Computed values

[r²SCAN] Zr2TaGe2 [P4/mbm], (211) surface: work function φ = 4.01 eV
[HSE06] AlCdSbS [Pna21]: theoretical direct gap Eg^dir = 2.04 eV, theoretical electronic band gap Eg with SOC included = 1.95 eV
[r²SCAN] Rh2HfGa [I4/mmm]: formation energy = -0.98 eV per atom
[derived from a search for surface states (r²SCAN+rVV10)] ZnCd4S5 [R3m]: surface band gap as a percentage of the bulk gap at the semi-local level = 100 %
[r²SCAN+rVV10] Al2Te3(0001) slab [R-3c], atoms: as cut: semi-local DFT ionization potential (IP) = 4.81 eV, electron affinity Eea calculated with a semilocal XC functional = 4.24 eV
[r²SCAN] BeZnTe2 [P-4m2]: D_calc = 5.36 g cm⁻³, energy relative to the most stable decomposition products = 19 meV atom⁻¹, energy of cohesion = 2.95 eV per atom
[r²SCAN] GaZn2Ca [Amm2]: formation energy = -0.36 eV per atom
[r²SCAN] CaY3 [P-6m2]: D_calc = 3.61 g cm⁻³, energy relative to the most stable decomposition products = 39 meV atom⁻¹, energy of cohesion = 3.57 eV per atom, N(EF) = 0.72 per eV per atom
[r²SCAN+rVV10] Sc2LiO3 [Cmmm]: D_calc = 3.97 g cm⁻³, energy relative to the most stable decomposition products = 17 meV atom⁻¹, energy of cohesion = 6.37 eV per atom, N(EF) = 0.21 per eV per atom
[r²SCAN] RuHg7Ag16Si8O32 [P1]: formation energy = -1.23 eV per atom
[r²SCAN+rVV10] Bi2SbSe(10-14) slab [R-3m]: surface energy σ = 0.41 J/m2
[r²SCAN+rVV10] Sc2MgS4 thiospinel(100) slab (remark: may be polar): surface energy σ = 1.02 J/m2
[r²SCAN] Sn4Zr3Sb2(201) slab [C2]: work function φ = 4.13 eV
[r²SCAN+D4] CdC4N2H14Br4 [P21/c]: G = 8 GPa, modulus of elasticity in tension = 21 GPa
[r²SCAN] YPaTc2 [Fm-3m]: D_calc = 10.75 g cm⁻³, energy relative to the most stable decomposition products = 156 meV atom⁻¹, energy of cohesion = 5.89 eV per atom, N(EF) = 0.66 per eV per atom
[r²SCAN] OsNiSb4 [P21/c]: compression modulus = 107 GPa
[HSE06] Ga16La16O47Se [C2]: theoretical electronic band gap Eg with SOC included = 4.30 eV, D_calc = 7.21 g cm⁻³, energy relative to the most stable decomposition products = 64 meV atom⁻¹
[r²SCAN+rVV10] AlMg8(30-1) slab [C2/m]: work function φ = 3.67 eV
[r²SCAN+rVV10] Nd5Bi3 [P63/mcm]: volume per atom = 31.6 Å³/atom
[r²SCAN+rVV10] Cd2Ge2As3P [C2]: D_calc = 5.37 g cm⁻³, energy relative to the most stable decomposition products = 2 meV atom⁻¹, energy of cohesion = 3.08 eV per atom
[r²SCAN0] Hg7PbRb16F32 [P4/mmm]: D_calc = 5.17 g cm⁻³, energy relative to the most stable decomposition products = 13 meV atom⁻¹
[r²SCAN] TaSnS2(0001) slab [P63/mmc]: r2SCAN molecular adsorption energy of H2O = -0.07 eV
[r²SCAN] Hf5Sc(10-10) slab [P-62m]: r2SCAN molecular adsorption energy of H2 = -0.30 eV
[r²SCAN+rVV10] GaZn2NaTe4 [I-42m]: compression modulus = 41 GPa
[r²SCAN] tetragonal Nb3Si, Al as a dilute alloying solute: heat of solution of aluminum on the silicon sublattice = -0.43 eV, Si-site substitutional solution enthalpy of Al at solute saturation = 0.66 eV, ΔV per Al-for-Si substitution = 3.0 Å3, Eb(Al_Si–vacancy) = 0.07 eV
[r²SCAN] Sc2PdGa8 [P4/mmm]: magnetic moment = 0.00 Bohr magnetons per atom
[r²SCAN+U] Ba2NpMoO6 [I4/m]: maximum atomic magnetic moment μ_max = 1.77 μ_B, magnetization = 0.00 T, energy of the lowest non-ferromagnetic order relative to the ferromagnetic state = -9 meV per magnetic atom
[r²SCAN] GaSc3N2 [P63/mmc]: area fraction of {0001} facets in the Wulff shape = 6.7 %
[HSE06, as a correction to r²SCAN+rVV10] ZnCu2GeTe2S2(100) slab [C2] (remark: about 0.5 eV more on a face of like energy): ionisation energy calculated with HSE06 = 5.01 eV, EA (HSE06, most stable surface) = 3.75 eV
[the study of doping limits (r²SCAN+rVV10, against HSE06's band edges)] CdHg2Te3 [Cc]: n-type Fermi-level pinning position below the conduction band edge = -0.42 eV, p-type dopability limit above the valence band edge = -0.32 eV, lesser of the p-type doping limit above EV and the n-type doping limit below EC = -0.42 eV
[r²SCAN] Hf5Si3N [P63/mcm]: formation energy = -1.10 eV per atom
[r²SCAN] Al2Sr3O6(11-20) slab [R3c] (remark: perhaps lowered by a distortion): surface energy σ = 1.58 J/m2